## InNbO4 in Cmmm
DFT-PBE results
harmonic average of the effective mass of holes over crystal directions: 1.964 m₀

## BaSr₂Hf₃O₉ in No. 123
DFT-r2SCAN results
remark: doubtful
harmonic average of the effective mass of holes over crystal directions: 1.468 m₀

## ordered Mg₀.₁₂₅Zn₀.₈₇₅O in No. 6, +0.8% strain applied along the [010] axis
DFT (LDA) results
harmonic average of the effective mass of holes over crystal directions: 0.553 m₀

## β-tetraphosphorus pentasulfide, -0.75% strain applied along the [001] axis
rev-vdW-DF2 results
remark: doubtful
harmonic average of the effective mass of holes over crystal directions: 1.872 m₀

## Sn₅S₂SeTe₂ in No. 107
DFT-PBE results
remark: doubtful: the gap is so narrow that the bands may be inverted
harmonic average of the effective mass of holes over crystal directions: 0.234 m₀

## witherite (BaCO3) in Pnma
GLLB-SC results
harmonic average of the effective mass of holes over crystal directions: 4.204 m₀

## Na₂FeO₃ in No. 36, +0.5% isotropic strain within the (001) plane
DFT-PBEsol results
remark: doubtful: the gap is so narrow that the bands may be inverted
harmonic average of the effective mass of holes over crystal directions: 1.912 m₀

## HfSnTi₂O₈ in No. 3
DFT-r2SCAN results
remark: doubtful
harmonic average of the effective mass of holes over crystal directions: 2.682 m₀

## ordered W₀.₂₅Mo₀.₇₅S₂, 2D form, uniaxial Δa/a_0 = +4.5%, with a the shortest lattice vector
GFN1-xTB (tight binding) results
harmonic average of the effective mass of holes over crystal directions: 1.046 m₀
strain energy per atom: 14.97 meV per atom
uniaxial stress as force per unit width (positive for tension): 3.303 N/m

## GaSc₃AlN₅ in No. 8
DFT-r2SCAN results
harmonic average of the effective mass of holes over crystal directions: 0.482 m₀

## HfSnSi₂O₈ in No. 82
DFT-PBEsol results
remark: doubtful
harmonic average of the effective mass of holes over crystal directions: 1.476 m₀

## ordered Si₀.₅Ge₂.₅N₄ in No. 166
DFT-r2SCAN results
harmonic average of the effective mass of holes over crystal directions: 0.771 m₀